First-principles data

| Compound | Symmetry | System | Theory | Remark | ΔE vs. Pmm2 order [meV atom⁻¹] |
|---|---|---|---|---|---|
| ordered Mg₀.₂₅Zn₀.₂₅Hg₀.₅Se₀.₂₅Te₀.₇₅ | Pm | - | SCAN0 | doubtful: it includes the strain energy of another functional's geometry | -7.125 |
| TaCoIrAl₅ | P1 | - | OFR2 | doubtful: it includes the strain energy of another functional's geometry | 28.38 |
| In₄N₂PAs | Aem2 | - | DFT (PBEsol) | - | -75.56 |
| Y2ScGaN4 | C2 | - | MN15 | doubtful: it includes the strain energy of another functional's geometry | 24.02 |
| ordered Mg₀.₅Hg₀.₂₅Zn₀.₂₅Se₀.₂₅Te₀.₇₅ | P1 | - | mBEEF | doubtful: it includes the strain energy of another functional's geometry | -12.71 |
| AlGaSSe₂ | Imm2 | - | hybrid DFT (HSE06) | - | 0.169 |
| Co₆NiPd | Pm | Pm ordering, 56% unlike pairs | hybrid DFT (HSE06) | doubtful: it includes the strain energy of another functional's geometry | 0.118 |
| Ta₅VRhNi | P1 | P1 ordering, 50% unlike pairs | hybrid DFT (HSE06) | doubtful: it includes the strain energy of another functional's geometry | 2.485 |